## indium gallium oxide (amorphous, 1 In per 5 Ga), Ga atom (bonded to 4 O at 1.84 to 1.91 Å) (the higher in coupling of 2 such), defect-free, melt-quenched sample 8
LAK on r2SCAN geometries results
remark: such values missed their lab check; a learned potential made the glass
⁷¹Ga QCC (C_Q): 17.4 MHz

## monoclinic HfO<sub>2</sub> [#14], titanium on the hafnium site adjacent to zirconium on the hafnium site, charge -2, spin 1, about C1 symmetry, nucleus: O with 3 Hf at 2.09 to 2.21 Å and 1 Ti at 2.26 Å, 2.26 Å from the atom with the most spin
r2SCAN on HSE06 geometries results
¹⁷O quadrupole coupling constant: 0.39 MHz
site spin magnetisation (Voronoi-cell integration): 0.038 electrons

## hydroxylated α-Al<sub>2</sub>O<sub>3</sub>(0001) surface with 15.3 bridging OH groups per nm², gain peak (mostly the bend of OH bonded to two Al and Ti; the higher in wavenumber of 2 such) in the infrared difference spectrum (after less before, reacting groups only, field normal to the surface, 20 cm-1 line width) of the step O-SiMe3* + TiCl4 → O-TiCl3* + SiMe3Cl (earlier: SiMe3(NMe2) binds at O-H and loses NMe2 as HNMe2), supercell cross-section 1.4 nm²
r2SCAN+rVV10 results
remark: such values missed their lab check in r2SCAN+rVV10; the product may have lower forms
harmonic frequency ω: 1140 1/cm

## periodically repeated stack of (100)-oriented TiO<sub>2</sub> and SnO<sub>2</sub> layers on a common anatase lattice, period of 2 + 1 cation planes, relaxed to zero stress
HSE06 on r2SCAN+rVV10 geometries results
remark: not checked against measurements
energy relative to 0.667 anatase TiO2 + 0.333 rutile SnO2: 150.8 meV per formula unit

## amorphous In-Ga-Zn oxide (In:Ga:Zn = 2:1:1), O atom (bonded to 1 In, 1 Ga and 1 Zn; 1.80 Å from the defect) at interstitial H (charge +1; as a hydroxyl; nearest metals Zn at 2.5 Å, In at 2.5 Å, Ga at 2.7 Å, In at 2.7 Å and In at 2.9 Å)
DFT (r2SCAN) results
remark: not checked against measurements; a learned potential made the glass; includes a lasting rearrangement of the glass; without the cell's charged background, about 0.2 eV higher per unit of positive charge; with the core hole its sign may differ
initial-state contribution to the O 1s binding energy shift from the average over O atoms in the defect-free film: -0.01 eV
ΔE<sub>B</sub>(O 1s, initial state) with respect to the same site in the defect-free cell: 0.33 eV

## Hf1 O4 Zr1 [#7], lanthanum on the hafnium site adjacent to a vacant oxygen site, polar orthorhombic phase, Hf and Zr in alternate (001) planes, charge -2, spin 1/2, on the O site with 2 Hf and 1 Zr at a mean 2.11 Å, about C1 symmetry, nucleus: O with 2 Zr at 2.04 to 2.12 Å and 1 Hf at 2.07 Å, 6.22 Å from the atom with the most spin
r2SCAN on HSE06 geometries results
¹⁷O quadrupole coupling constant: 1.18 MHz
site spin magnetisation (Voronoi-cell integration): 0.043 electrons

## indium zinc oxide (amorphous, 5 In per 1 Zn), O atom (of a hydroxyl; neighbours Zn at 2.04 Å (which has 4 O), In at 2.25 Å (6 O), In at 2.37 Å (6 O); H at 0.969 Å; 0.97 Å from the defect) at interstitial H (charge +1; as a hydroxyl; nearest metals Zn at 2.3 Å, Zn at 2.3 Å, In at 2.5 Å, In at 2.6 Å and In at 2.7 Å)
LAK ΔSCF on r2SCAN geometries results
remark: a learned potential made the glass; without the cell's charged background, about 0.2 eV higher per unit of positive charge
O 1s chemical shift in binding energy, referenced to the average of all O sites in the defect-free film: 1.88 eV

## Si–N scission by HF(aq) at Si(OH)<sub>2</sub>-NH in cyclo-Si(OH)<sub>2</sub>NH(SiH<sub>2</sub>NH) (Si3N4 cluster model), direct reaction in 1 M etchant without forming an adduct, 3 extra explicit solvent waters
LC-ωPBE-D3(BJ)/SMD//B3LYP-D4 results
remark: this method missed its lab check; ωB97M-V's Si-N barriers are far below those from measured etch rates
largest free energy barrier at 25 °C measured from the reactants or any preceding minimum: 24.9 kJ/mol
log10 of the pseudo-first-order Eyring rate constant per bond in s⁻¹ at 25 °C and 1 mol/L etchant: 8.4